- dried amorphous SiO2, with strained, exposed Si and 1.4 free OH per nm², C atom (in C5H9O2; bonded to 3 H and C; one of 3 alike) of reacted tBuCOOH (split into C5H9O2 (on Si) and H (on O)), coverage 0.69 per nm²: PBEsol ΔSCF on r2SCAN+rVV10 geometries (remark: not checked against measurements; one small patch, and a learned potential made the glass; the surface is metastable, as it has a lower form; other products may be lower) core-level C 1s binding-energy shift (relative to C bonded to 3 H and C in gaseous tBuCOOH) 0.00 eV